{"compound": "WF6 on 1 ML H-capped 4H-SiC(0001) (one H atop each top Si)", "system": "not dissociated, surface concentration 1.02E14 cm-2", "method": "r2SCAN+rVV10", "shortest nonbonded W···H distance between adsorbate W and surface H [angstrom]": 3.70, "largest change in W-F bond length on adsorption [angstrom]": 0.001}